Simulation summary

fluorinated (-111)-oriented slab of monoclinic ZrO2 with 18.0 × 10¹⁴ fluorine atoms per cm², reaction Zr* + 4 F* + 2 SiBr4(g) → Zr vacancy + ZrF2Br2(g) + 2 SiFBr3(g) at a top Zr atom (originally bonded to 6 F; already out on the surface, 6.4 Å from its lattice site), rebuilt surface structure, A_cell = 1.33 nm²; HSE06-D3(BJ)//r2SCAN+rVV10 (remark: r2SCAN+rVV10 missed its lab check on which materials etch; the surface has many rebuilt forms, and lower ones may exist; the surface is metastable, as it has a lower form); overall reaction energy per atom removed 1.89 eV